Computed values

Compound, Space group, Case, Method, Remark, Maximum zone-center phonon frequency (no LO-TO splitting) [cm⁻¹]
MgSiNSb, P3m1, +1% uniaxial strain along [0001], RPBE, without LO-TO splitting, 828